DFT results

We ran r²SCAN on Ba2AuInCl8 (space group P4mm) and found that its calculated bandgap energy is 0.00 eV.

As measured, TaN (ε, hexagonal, P-62m) has a band gap of 0 eV (a metal, no gap). When TaN (space group P63/mmc) is calculated with LDA (VWN), the calculated bandgap energy is 0.00 eV.